Computed values

W$_2$VNbSi$_2$C$_6$ (#8) by DFT-r2SCAN (remark: doubtful: the cell and its end members may not have kept one structure) → energy of mixing ΔE$_{mix}$ (reference states: NbWSiC$_3$ and VWSiC$_3$, both in space group P3m1) -11.70 meV per atom
Al$_2$GaSb$_3$ (#9), (010) slab, 6.5 Å film by PET-OMat-S (machine-learned potential) → surface energy 0.51 J/m^2
Ru$_2$Ag$_3$LiO$_6$ (#12), (010) slab, 8.9 Å film by r2SCAN+rVV10 → workfunction 4.89 eV
WV (#221) by DFT-HSE06 → D(E) averaged from about 0.4 eV below to about 0.4 eV above E$_F$ 0.734 states/eV per atom
scandium oxyorthosilicate (#141) by DFT-PBEsol → incompressibility 174 GPa
ordered W$_{0.5}$Mo$_{0.5}$GeSi (#38), (010) slab, 4.6 Å film by DFT-PBEsol (remark: doubtful) → D(E) averaged from about 0.2 eV below to about 0.2 eV above E$_F$ 0.697 states/eV per atom
BiScBa$_2$O$_6$ (#148), Cl$_{O}$, 1 in 18 by HLE17 → total spin magnetic moment of the cell 1.012 μB, maximum spin magnetic moment on a single atom 0.163 μB
RuTa (#15) by SCAN → D(E) averaged from about 0.4 eV below to about 0.4 eV above E$_F$ 0.659 states/eV per atom
Ni$_5$Ti$_3$ (#123), (110) slab, 4.3 Å film by DFT-r2SCAN → average nearest-neighbor distance 2.345 Å, slab thickness between the outermost nuclei 2.250 Å, smallest interatomic separation 2.306 Å
Sn2Si4CGe5 (R3), neutral Si vacancy (next to 4 Ge), 24-atom cell by DFT-HSE06 → D(E) averaged from about 0.4 eV below to about 0.4 eV above E$_F$ 0.213 states/eV per atom
AlPtFeHf (#216), (110) slab, 8.7 Å film by PBEsol+DMFT → largest paramagnetic-state d-shell local moment at long times 1.796 μB, largest unscreened (instantaneous) d-shell local moment 2.299 μB
Li2TaNbO6 (Pmm2), F substituting for O (next to 1 Nb), 1 in 18 by DFT-HSE06 (remark: doubtful: it includes the strain energy of another functional's geometry) → substitutional energy -0.26 eV
LaCsTe$_2$ (#166), S$_{Te}$, 1 in 14 by DFT-HSE06 → calculated widest DOS gap near the Fermi level E$_F$ 2.412 eV, calculated energy gap between occupied and unoccupied states 2.412 eV
C15 Al$_2$Sc, Y$_{Sc}$, 1 in 8 by SevenNet-0 (machine-learned potential) → substitutional energy -0.07 eV
fluorite calcium fluoride, Er$_{Ca}$, 1 in 8 by DFT-r2SCAN (remark: doubtful: it includes the strain energy of another functional's geometry) → substitutional energy 1.39 eV
RuLaCa$_2$O$_6$ (#7), Sr$_{Ca}$ (6-fold site), 1 in 8 by TM (remark: not the ground state; doubtful: it includes the strain energy of another functional's geometry) → substitutional energy 0.94 eV